HgBiSb (I4mm, tetragonal) / r2SCAN+rVV10 / permittivity at 633 nm (ε1) -17 / permittivity at 633 nm (ε2) 25
BiInS$_2$ (P2, monoclinic) / r2SCAN+rVV10 / permittivity at 633 nm (ε1) 5.7 / permittivity at 633 nm (ε2) 5.0
RhPt$_6$Cu$_5$ (Immm, orthorhombic) / r²SCAN / permittivity at 633 nm (ε1) -17 / permittivity at 633 nm (ε2) 21
Sr$_3$RhGe$_3$ (Cmcm, orthorhombic) / r²SCAN / permittivity at 633 nm (ε1) 4.1 / permittivity at 633 nm (ε2) 16
La$_2$YAs$_3$ (I4/mmm, tetragonal) / r2SCAN+rVV10 / permittivity at 633 nm (ε1) 8.5 / permittivity at 633 nm (ε2) 8.9
CaPdBi (F$\bar{4}$3m, cubic) / r2SCAN+rVV10 / permittivity at 633 nm (ε1) 3.0 / permittivity at 633 nm (ε2) 1.7
YScZn (Pnma, orthorhombic) / r²SCAN / permittivity at 633 nm (ε1) -0.96 / permittivity at 633 nm (ε2) 17
FeCoNi$_2$ (Cmmm, orthorhombic) / r²SCAN / permittivity at 633 nm (ε1) -8.9 / permittivity at 633 nm (ε2) 27
BaCaPdSi3 (Fmmm) / r²SCAN / permittivity at 633 nm (ε1) 1.7 / permittivity at 633 nm (ε2) 11
Mg$_{15}$Ga (P$\bar{6}$m2, hexagonal) / r²SCAN / permittivity at 633 nm (ε1) -34 / permittivity at 633 nm (ε2) 11
Sc$_2$Mg$_2$Ag$_3$ (R$\bar{3}$m, rhombohedral) / r²SCAN / permittivity at 633 nm (ε1) -6.2 / permittivity at 633 nm (ε2) 13
ZrNi$_2$Zn (Fm$\bar{3}$m, cubic) / r²SCAN / permittivity at 633 nm (ε1) 6.2 / permittivity at 633 nm (ε2) 18